Computed values

ZrSiC<sub>2</sub> (P3m1) by PET-MAD-S 1.6 (machine-learned potential) (remark: without LO-TO splitting) -> highest zone-center phonon 847 cm-1
MgZn<sub>2</sub>O<sub>3</sub> (P3m1) by GGA-PBE (remark: without LO-TO splitting) -> highest zone-center phonon 565 cm-1